Simulation summary

According to PBEsol (partly with r2SCAN force constants) + T-matrix and Boltzmann transport, substitutional Ir (IrGe) in germanium (Ge) (defect charge -1, concentration 1e20 cm⁻³, carrier-phonon scattering not included) (remark: the same calculation in r2SCAN missed its lab check on dopants that give free carriers; rough, as its electronic state depends on the k-points; the host's gap nearly or wholly closes in this functional; the force constants are rough; sensitive to a small gap between the defect's levels) has a lattice thermal conductivity at 200 K of 20.3 W/(m K), a lattice thermal conductivity at 400 K of 13.7 W/(m K) and a lattice thermal conductivity at 600 K of 10.4 W/(m K).

According to rev-vdW-DF2, a single Pt dopant replacing a host atom 2.3 Å under the Ru(10-11) surface has a height of Pt above the clean surface's top atoms of -2.30 Å, a displacement of Pt from the lattice site of 0.02 Å, a distance from Pt to the nearest Ru of 2.60 Å, a Bader charge of Pt of -0.43 e and a largest displacement of a host atom of 0.04 Å.

At the harmonic transition-state theory on rev-vdW-DF2 level, AlCl3* dissociation to AlCl2* + Cl* on the Al/Sc termination of Al3Sc(111), Cp-precovered at 3.0 nm⁻² (2.03 nm² of surface per periodic cell) (remark: this method missed its lab check on clean surfaces' barriers; the surface itself rearranges; the saddle has no imaginary mode on a rigid slab; may include a further rebuilding of the surface; may be too fast, as any rise to the separated fragments isn't counted) shows a log10 of the forward rate constant in s⁻¹ (200 °C) of 9.0, a log10 of the forward rate constant in s⁻¹ (300 °C) of 9.6 and a log10 of the forward rate constant in s⁻¹ (400 °C) of 10.0.

According to optB88-vdW//rev-vdW-DF2, the surface reaction BHF2_ads → BHF_ads + F_ads on single-crystal Rh(100) (remark: not checked against measurements) has a reaction energy (each species adsorbed separately) of 0.52 eV.

At the rev-vdW-DF2 level, a 6-layer stack of InSe in AbbA BccB AbbA BccB AbbA BccB stacking (stacking notation starts at the bottom, capitals mark anions) (remark: not checked against measurements; sensitive to the choice of valence shells) shows an interlayer binding energy (per interface) of 15.87 meV/Å².

According to DD-PBE0 on HSE06 geometries, a Mn dopant on a Hf site (MnHf) in HZO (HfZrO4) [Pc] (polar orthorhombic phase, Hf and Zr in alternate (001) planes, charge -1, spin 2, about C1 symmetry, nucleus: Zr with 7 O at 2.04 to 2.25 Å, 3.37 Å from the atom with the most spin) has a net spin on the atom (in its Voronoi cell) of 0.003 electrons.

According to r2SCAN-D4/SMD//B3LYP-D4, the aqueous cleavage of the Si-O bond of Si(CH3)(OH)2-OSiH3 (a cluster model of a low-k organosilicate) by water (helped by F⁻) (3 further explicit waters, etchant at 1 mol/L, associative path) (remark: this method missed its lab check; no saddle was found, so a constrained structure stands in for it; in ωB97M-V/SMD it lies below a neighboring minimum, so is no barrier from that side) has a Gibbs energy of the first transition state relative to the separated reactants (Si-O forms and H transfer, 25 °C) of 73.9 kJ/mol.

At the r2SCAN on HSE06 geometries level, Al on Sn's site next to N on O's site in rutile SnO2 [P42/mnm] (charge -1, spin 1/2, about C2v symmetry, nucleus: N with 1 Al at 2.03 Å and 2 Sn at 2.11 Å, part of the defect and with the most spin) (remark: in a test radical the isotropic part was over 25% off the all-electron value) shows an isotropic ¹⁴N hyperfine coupling a of 55.8 MHz and an axial ¹⁴N hyperfine coupling b (A∥ = a + 2b) of 41.1 MHz.

According to r2SCAN, an O atom (bonded to 3 Ga; 2.63 Å from the defect) at an O vacancy holding one H (charge +1; as H on metal; the missing O was bonded to 3 Ga; nearest metals Ga at 1.7 Å, Ga at 1.9 Å, Ga at 2.3 Å, Ga at 3.0 Å and Ga at 3.7 Å) in amorphous Ga2O3 (remark: not checked against measurements; a learned potential made the glass; without the cell's charged background, about 0.2 eV higher per unit of positive charge; with the core hole its sign may differ) has an initial-state O 1s binding-energy shift (relative to its element's mean in the defect-free film) of 0.41 eV and an initial-state O 1s binding-energy shift (relative to the same atom without the defect) of 0.36 eV.

According to r2SCAN+rVV10, C2H6 on pristine hexagonal wurtzite ZnO(10-10) (molecular adsorption, coverage 0.75 nm⁻²) has a net Bader charge on the adsorbate of 0.03 e and a vacuum level shift on adsorption of -0.33 eV.

According to optB88-vdW//rev-vdW-DF2, the decomposition CH3C(CH)CH2* → CH3CCH2* + CH* on CuAl(001) in its η2 phase (Al/Cu-terminated, axes b < c < a) (remark: not checked against measurements) has a reaction energy (each species adsorbed separately) of 0.85 eV.

According to HSE06, the C-O pair (CN–ON) in aluminum nitride (AlN) (charge -1, spin 1/2, about Cs symmetry, nucleus: O with 4 Al at 1.84 to 2.03 Å, part of the defect, 2.02 Å from the atom with the most spin) (remark: this charge is never the stable one) has a net p spin on the atom (in its PAW sphere) of 0.047 electrons.